r2SCAN+rVV10 on r2SCAN geometries gives (001) cleavage through a layer of substitutional Pd on Mo sites in moly disilicide (MoSi₂) [I4/mmm] (C11b-type structure, Pd coverage 2.44 nm⁻² (1 per 4 in-plane primitive cells), neutral supercell, cut across a 1.33 Å interplanar gap, both faces Si-terminated) (remark: not checked against measurements) a change in rigid work of separation per Pd atom relative to the pure crystal of -1.88 eV, an ideal cleavage strength (rigid separation, estimated at the opening where the r2SCAN stress peaks) of 32.7 GPa and a relative change in maximum cleavage stress with respect to the pristine crystal, estimated at the separation where the r²SCAN traction peaks of -10.1 %.